Computed values

We ran r²SCAN on Au₂CuIn₂MgY₃ in Amm2 and found that its shear modulus is 33.3 GPa, its Young's modulus is 88.2 GPa, its Poisson ratio is 0.33, its density is 8.17 g/cm³, its hydrostatic bulk modulus is 84.0 GPa and its universal anisotropy index is 3.3.